Simulation summary

Crystal; Symmetry; Functional; net spin moment [Bohr magnetons per atom]
RbBrF4; I4/mcm; r2SCAN+rVV10; 0.00
Pd3ZnIn2; P-3m1; DFT (PBEsol); 0.00
MgCu2-type BaPt2; -; DFT (PBE); 0.00
LiHfF5; #82; r2SCAN meta-GGA; 0.00
Mg5Hg4Sb; #123; r2SCAN+rVV10; 0.00
KAlO2; #227; r2SCAN meta-GGA; 0.00
Ru2P; #62; r2SCAN meta-GGA; 0.00
ordered TcSe0.5S1.5; #44; r2SCAN meta-GGA; 0.00
KPd3B; P6/mmm; r2SCAN meta-GGA; 0.00
SiHBr; #12; r2SCAN+D4; 0.00
Ag3VO4; #161; r2SCAN meta-GGA; 0.00
Sr2Ca4N3Cl3; #164; r2SCAN meta-GGA; 0.00
RaGa2Te4; I422; r2SCAN+rVV10; 0.00
Tl3MoO4(HTeO3)·2H2O; #2; r2SCAN+rVV10; 0.00
Y8Ge5C2; I-4; r2SCAN meta-GGA; 0.00
1T-TiSeS; -; vdW-DF3-opt2; 0.00